First-principles data

compound & space group & system & method & calculated electronic band gap [eV] & measured \\
\hline
C & Fd-3m & +1.8% shear strain between [110] and [001] & GW (G0W0 from PBE) & 5.44 & unstrained C (diamond, Fd-3m): band gap 5.47 eV (300 K) \\